Computed values

[r²SCAN with semicore states] amorphous In-Ga-O with In:Ga = 1:2, O atom (bonded to 2 In and 2 Ga at 1.85 to 2.34 Å), defect-free, melt-quenched sample 6 (remark: such values missed their lab check; a learned potential made the glass): ¹⁷O NMR quadrupolar coupling parameter C_Q = 3.01 MHz
[DFT-r2SCAN] Mo in #229, substitutional Ti-Cl pair (both on Mo sites), 108 atoms in the defect-free supercell: d(Ti–Cl) in the lowest-energy structure found = 2.60 Å
[DFT-PBEsol] AlN (wurtzite), Ca content 8.33% and Zr content 8.33% of cation sites, (0001) epitaxial film, biaxial strain of +3%, alloy modelled by one Al40Ca4Zr4N48 SQS, spatially uniform P reversal passing through hexagonal BN-like layers (remark: not checked against measurements): energy barrier to polarisation reversal, ΔEb = 144.5 meV per formula unit, reaction energy of polarization switching, E_final − E_initial, without dopant rearrangement = 8.4 meV per formula unit, Ps = ΔP/2 along the c axis = 103.0 μC cm⁻²
[HISS] zinc-blende AlAs, aluminum vacancy, net magnetization 2 μB (q = +1), 3 μB (q = 0), metastable geometry for q = +1 (remark: the same atoms are lower as another defect; may be a broken-symmetry spin state; the spin is unsure; such values missed their lab check): lattice relaxation energy in charge state +1, starting from the relaxed structure of charge state 0 = 0.26 eV, mean number of phonons emitted (Huang–Rhys factor) on relaxing in charge state +1 from the charge 0 geometry = 20, energy of the effective phonon mode at charge +1, 1D configuration coordinate for the +1/0 transition = 12 meV, lattice relaxation energy in charge state 0, starting from the relaxed structure of charge state +1 = 0.27 eV, mean number of phonons emitted (Huang–Rhys factor) on relaxing in charge state 0 from the charge +1 geometry = 21, energy of the effective phonon mode at charge 0, 1D configuration coordinate for the +1/0 transition = 11 meV